Simulation summary

Crystal  System  Functional  Remark  Areal density of contacts from the film's N to the electrode's Al [per nm²]  Shortest length of contacts from the film's N to the electrode's Al [Å]  Mean length of contacts from the film's N to the electrode's Al [Å]  Areal density of contacts from the film's Sc to the electrode's Al [per nm²]  Shortest length of contacts from the film's Sc to the electrode's Al [Å]  Mean length of contacts from the film's Sc to the electrode's Al [Å]
shorted capacitor of wurtzite Al0.67Sc0.33N (0001) on Pt(111) and under Al(111)  8 cation planes thick, ordered alloy with zigzag chains of the rarer cation, fcc Pt and fcc Al strained to fit the film, abrupt single-domain model, polarized away from the top interface, at the interface that the polarization points away from  r²SCAN+rVV10  not checked against measurements; an electrode reconstructed  10.9  1.92  1.93  14.5  2.96  3.26